Calculated properties

WMo in Cmmm; GGA-PBE; volume 16 Å³/atom
cubic Hf3N4 in I-43d, neutral N interstitial, 28-atom cell, N-rich; SevenNet-0+D3(BJ) (machine-learned potential); formation energy 2.9 eV
SnMg, (100)-oriented slab, about 11 Å thick, orientation given in the ordered crystal's axes, with cadmium in place of the outermost magnesium; PBE+SOC (remark: doubtful); density of states within about 0.2 eV of the Fermi level 0.366 states/eV per atom
In4GaAs2Sb3 in Cm, (010) surface, 6.7 Å film; r²SCAN; mean distance to the nearest neighbour 2.650 Å; distance between the film's outermost nuclei 5.207 Å; shortest distance between two atoms 2.435 Å
ordered SnTe0.5SSe0.5 in Cm, free-standing 2D crystal, 2 monolayers; PBE+D3(BJ); cleavage energy 0.4 J/m2
Ta5Nb2C7 in C2/m, N substituting for C (site 2 of 4), 14.3% N; GGA-PBEsol; density of states within about 0.4 eV of the Fermi level 0.334 states/eV per atom
ordered Sn0.5Si0.25Ge0.25O2 in Immm; GGA-PBEsol; mean distance from Ge to its 6 nearest neighbours 1.924 Å
Ca, (110)-oriented slab, approximately 10 Å thick; GGA-PBEsol; work function 2.9 eV